DFT results

CHGNet 0.3.0 (machine-learned potential) gives Zn2As2O7 [C2/m] (+2% uniaxial strain along [010]) a ΔE vs. the undeformed cell of 0.805 meV/atom and a σ_uniaxial (tensile > 0) of 1.022 GPa.